formula  symmetry  system  experiment  theory  remark  defect formation energy [eV]
rhombohedral LiSbSe2  R-3m  neutral antimony vacancy, pure-element reservoirs, 28-atom supercell  -  PET-OMAD-S (machine-learned potential)  -  1.70
tetragonal ThRhSi3  I4mm  neutral thorium self-interstitial, pure-element reservoirs, 25-atom supercell  -  optB88-vdW  doubtful: it includes the strain energy of another functional's geometry  7.52
hexagonal ordered Ge1.5Si1.5N4  P-6  neutral nitrogen vacancy (next to 3 Ge), pure-element reservoirs, 28-atom supercell  -  GGA-PBE  -  2.62
antifluorite Rb2Te  Fm-3m  neutral Rb vacancy, 24-atom cell, Te-rich  -  PBE+D3(BJ)  -  1.27
clausthalite (PbSe)  -  neutral interstitial fluorine atom, 32-atom host supercell, Pb-rich regime  -  GGA-PBE  -  -1.74
triclinic NbWS3Se  P1  neutral sulfur vacancy (site 6 of 6), pure-element reservoirs, 24-atom supercell  -  vdW-DF-cx  doubtful: it includes the strain energy of another functional's geometry  3.60
monoclinic PtNiSi2  Pm  neutral platinum vacancy (site 3 of 3), pure-element reservoirs, 24-atom supercell  -  GGA-PBEsol  -  2.08
monoclinic InGa2Al3N6  Pm  neutral aluminum vacancy (site 2 of 3), pure-element reservoirs, 24-atom supercell  -  r²SCAN  -  8.83
rhombohedral AgTaO3  R-3c  neutral tantalum-on-silver antisite defect, pure-element reservoirs, 30-atom supercell  -  PET-OMAD-S (machine-learned potential)  -  0.05
trigonal ordered ZnSe0.5Te0.5  P3m1  neutral zinc vacancy (next to 1 Se and 3 Te), biaxially strained by +3% in the (0001) plane, supercell of 36 atoms, pure-element chemical potentials  -  MACE-MPA-0 (machine-learned potential)  -  1.95
monoclinic Ga2Al2N3Sb  Pm  neutral antimony-on-gallium antisite defect (next to 1 N), pure-element reservoirs, 32-atom supercell  -  r²SCAN  -  1.07
rhombohedral ordered Ga0.5Al0.5P0.75Sb0.25  R3m  neutral aluminum self-interstitial, pure-element reservoirs, 32-atom supercell  -  LDA  doubtful  1.67
tetragonal ordered CdS0.5Se0.5  P4/mmm  neutral selenium-on-sulfur antisite defect, pure-element reservoirs, 32-atom supercell  -  PBE+D3  doubtful: it includes the strain energy of another functional's geometry  0.20
hexagonal InGaO3  -  neutral gallium-on-indium antisite defect, pure-element reservoirs, 30-atom supercell  -  MACE-MPA-0 (machine-learned potential)  -  -0.21
diamond cubic Si  Fd-3m  neutral Si vacancy, 54-atom cell, from the pure elements  Si (Fd-3m): vacancy formation energy 4 eV (high-purity bulk, annealed in hydrogen)  WC  doubtful: it includes the strain energy of another functional's geometry  2.92
Si4Ge3Sn  P3m1  neutral Ge vacancy (site 2 of 3), 32-atom cell, from the pure elements  -  GGA-PBE  -  2.30